B2NAs [P-4m2], -0.8% uniaxial strain along [001]
functional: GGA-PBEsol
lowest zone-center optical phonon frequency (negative if imaginary): 303.7 cm-1

Au1 Pd3 W2 [#25], +2.4% uniaxial strain along [001]
functional: GGA-PBEsol
lowest zone-center optical phonon frequency (negative if imaginary): 73.56 cm-1

IrSbSe [Pmn21]
functional: PET-MAD-S 1.6 (machine-learned potential)
lowest zone-center optical phonon frequency (negative if imaginary): 96.20 cm-1

Ag1 Ga4 In1 S4 Se4 [#111], +0.75% shear strain between [110] and [001]
functional: r2SCAN meta-GGA
lowest zone-center optical phonon frequency (negative if imaginary): 38.61 cm-1

CdAlPSe [R3m], on the lattice of ZnAlPSe
functional: DFT-LDA
lowest zone-center optical phonon frequency (negative if imaginary): 31.45 cm-1

Al2 Bi1 Sb1 Te4 [#10], at 3 GPa
functional: GGA-PBEsol
lowest zone-center optical phonon frequency (negative if imaginary): -39.17 cm-1

Ca1 Cu1 Ni1 [#74]
functional: PET-OMat-S (machine-learned potential)
lowest zone-center optical phonon frequency (negative if imaginary): 111.0 cm-1

Ba2LuPO6 [Fm-3m]
functional: vdW-DF2
lowest zone-center optical phonon frequency (negative if imaginary): 134.1 cm-1

Y2PdAg [P4/mmm], +2% biaxial strain in the (110) plane, other dimensions held
functional: r2SCAN meta-GGA
lowest zone-center optical phonon frequency (negative if imaginary): 70.27 cm-1

Cr1 Ta3 [#123]
functional: DFT-LDA
lowest zone-center optical phonon frequency (negative if imaginary): 96.35 cm-1

B2 In1 Lu1 O6 [#148]
functional: MACE-MPA-0 (machine-learned potential)
lowest zone-center optical phonon frequency (negative if imaginary): 118.6 cm-1

N2 Na1 Ta1 [#122]
functional: PET-MAD-S 1.6+D3(BJ) (machine-learned potential)
lowest zone-center optical phonon frequency (negative if imaginary): 141.1 cm-1
mean phonon thermal conductivity κph at a temperature of 300 K: 7.251 W/m-K
phonon thermal conductivity κph in the plane normal to c at room temperature: 6.589 W/m-K
lattice thermal conductivity κL along c at room temperature: 8.576 W/m-K
mean phonon thermal conductivity κph at room temperature, excluding phonon-isotope scattering: 7.257 W/m-K

W3Fe [Cmmm]
functional: HISS
lowest zone-center optical phonon frequency (negative if imaginary): 88.30 cm-1

Fe3N [P6322]
functional: r2SCAN meta-GGA
remark: doubtful
lowest zone-center optical phonon frequency (negative if imaginary): 82.05 cm-1

Ca1 Mn2 Sb2 [#11], on the lattice of CaMn2Bi2
functional: r2SCAN meta-GGA
remark: doubtful
lowest zone-center optical phonon frequency (negative if imaginary): 54.14 cm-1

As1 Ga1 In3 P3 [#8], +2.4% biaxial strain in the (001) plane
functional: r2SCAN meta-GGA
lowest zone-center optical phonon frequency (negative if imaginary): 55.17 cm-1

Cd1 Pb3 Te4 [#47], +2% biaxial strain in the (001) plane
functional: PET-OMAD-S (machine-learned potential)
lowest zone-center optical phonon frequency (negative if imaginary): -46.10 cm-1

tetragonal scheelite lutetium orthoniobate
functional: SevenNet-l3i5 (machine-learned potential)
lowest zone-center optical phonon frequency (negative if imaginary): 97.80 cm-1

h-boron nitride [#194]
functional: GFN1-xTB (tight binding)
lowest zone-center optical phonon frequency (negative if imaginary): 11.11 cm-1

Ni1 O6 Sn2 Zn1 [#146]
functional: r2SCAN meta-GGA
lowest zone-center optical phonon frequency (negative if imaginary): 127.5 cm-1

Al6 Ga2 Ru1 [#189]
functional: PET-OMat-S (machine-learned potential)
lowest zone-center optical phonon frequency (negative if imaginary): 100.3 cm-1

Ti2SnSe6 [P-3m1], on the lattice of Hf2SnSe6
functional: rVV10
lowest zone-center optical phonon frequency (negative if imaginary): -37.20 cm-1

Cu2 Hf2 Pd1 [#139]
functional: GGA-PBEsol
lowest zone-center optical phonon frequency (negative if imaginary): 77.82 cm-1

Cd1 Mg3 Te8 Zn4 [#156]
functional: r2SCAN meta-GGA
lowest zone-center optical phonon frequency (negative if imaginary): 17.89 cm-1
mean phonon thermal conductivity κph at a temperature of 300 K: 5.698 W/m-K
phonon thermal conductivity κph in the plane normal to c at room temperature: 6.669 W/m-K
lattice thermal conductivity κL along c at room temperature: 3.756 W/m-K
mean phonon thermal conductivity κph at room temperature, excluding phonon-isotope scattering: 5.881 W/m-K

Ag1 Cu1 La2 Si2 [#187]
functional: MACE-MPA-0 (machine-learned potential)
lowest zone-center optical phonon frequency (negative if imaginary): 73.99 cm-1

Pd1 Ti5 [#65], +3% uniaxial strain along [100]
functional: MEAM (force field)
lowest zone-center optical phonon frequency (negative if imaginary): 66.37 cm-1

Ni4 Pd1 Sc1 [#216], +3% uniaxial strain along [110]
functional: SevenNet-0 (machine-learned potential)
lowest zone-center optical phonon frequency (negative if imaginary): 78.75 cm-1

KBr2 [C2/m], +1.5% biaxial strain in the (100) plane
functional: GGA-PBEsol
lowest zone-center optical phonon frequency (negative if imaginary): 27.72 cm-1

Cl3 Na1 Zn1 [#148]
functional: HISS
lowest zone-center optical phonon frequency (negative if imaginary): 67.69 cm-1

Br6 Cu2 Sn1 [#148], at 4 GPa
functional: r²SCAN+D3(BJ)
lowest zone-center optical phonon frequency (negative if imaginary): 34.42 cm-1

Hf1 S3 Sn1 Te1 [#156]
functional: rVV10
lowest zone-center optical phonon frequency (negative if imaginary): 15.62 cm-1

Ga1 In1 Te3 [#36], +4.5% uniaxial strain along [100], other dimensions held
functional: PET-MAD-S 1.6+D3(BJ) (machine-learned potential)
lowest zone-center optical phonon frequency (negative if imaginary): 17.76 cm-1